Simulation summary

formula; space group; functional; L* value; CIE 1976 a* coordinate; CIELAB yellow-blue coordinate b*; chroma C*
Zn8GaAl6 intermetallic; P-3; r2SCAN meta-GGA; 95; 0.00; 0.00; 0.00
La3RhPdPtSn3; P-6; r2SCAN meta-GGA; 75; 2; 3; 3
K2Sc2Sb2O; I4/mmm; r2SCAN+rVV10; 60; 5; -7; 9
YbHgPb intermetallic; P63/mmc; r2SCAN meta-GGA; 83; 0.00; 1; 1